compound	space group	case	functional	result
tetragonal Cu2ScSi2	I4/mmm	-	r2SCAN, from the optical spectrum	plasma frequency ω_p of the free electrons 4.53 eV
tetragonal Cu4RbTeS2	P4/mmm	-	DFT (r2SCAN)	magnetization M 0.0 μB per atom
tetragonal CrNi2LiO4	I4/mmm	-	a learned potential, Reuss's bound at 300 K, on a structure that the potential relaxed and DFT didn't	Reuss bulk modulus at room temperature from a machine-learning interatomic potential 181.8 GPa
CsCl-type InPd	-	-	DFT (PBEsol)	resistivity of a square wire of width 8 nm at room temperature 23.9 μΩ·cm
rhombohedral SnZn3Cu2Pd2	R-3m	compare: mixture	DFT (PBE)	band-gap energy calculated with the Perdew–Burke–Ernzerhof functional 0.00 eV
orthorhombic BiBa2Sb2	Immm	-	DFT (r2SCAN)	magnetization M 0.0 μB per atom
orthorhombic Al5Pt3Si	Imm2	-	DFT (r2SCAN)	ratio of the two largest principal plasma energies (smaller/larger) 0.94; imaginary part of the interband dielectric function averaged over 800–2500 nm 27.0; volume-normalized absorption cross-section of a small spherical particle in water, averaged over λ = 700–1350 nm 1.6 μm² per μm³; volume-normalized absorption cross-section of a small spherical particle in water, averaged over λ = 400–700 nm 41.4 μm² per μm³
hexagonal NiYSi	P-6m2	wavelength: 633, thickness: 10	DFT (PBEsol)	lowest principal plasma energy 4.68 eV; ratio of the two largest principal plasma energies (smaller/larger) 0.86; reflectivity at 633 nm 59 %; plasmonic figure of merit −ε′/ε″ at 633 nm 0.52; L* value 79; a* (CIE 1976 L*a*b*) -4